| compound | system | method | ground-state partial charge on Mo from Bader analysis [e] | atoms-in-molecules (AIM) charge on Mo with the core vacancy present and its charge counted [e] |
|---|---|---|---|---|
| bare Mo(110) | surface Mo atom (bonded to 10 Mo, and to O of the adsorbate; 0.1 Å above the adsorbate-free surface's top heavy atom; one of 2 alike) beside intact adsorbed SiPh(OMe)3, coverage 0.65 per nm² | r²SCAN on r²SCAN+rVV10 geometries | 0.17 | -0.26 |